Crystal  System  Method  Remark  (+2/0) thermodynamic transition level below the conduction band edge [eV]  CTL (+2/0) depth from the CBM, including any downhill hop at each charge [eV]  Depth of the +2/0 charge-transition level below the conduction-band minimum, same site for both charge states [eV]
V_O in low-density a-InGaZnO4 (4.75 g/cm³)  mean for 4 oxygen sites, each surrounded by 1 In, 1 Ga and 1 Zn  HSE  a learned potential made the glass; not checked against measurements; the RPA puts such levels lower in energy  0.47  0.39  0.47